C-type yttrium oxide, interstitial O, charge -1, spin 1/2, about C1 symmetry, nucleus: Y with 7 O at 2.29 to 2.40 Å, 2.36 Å from the atom with the most spin
functional: DD-PBE0 on HSE06 geometries
remark: this charge is never the stable one; the isotropic part lacks core polarization
isotropic hyperfine constant a of yttrium-89: 3.03 MHz
⁸⁹Y uniaxial hyperfine constant (A∥ − a_iso)/2: -0.41 MHz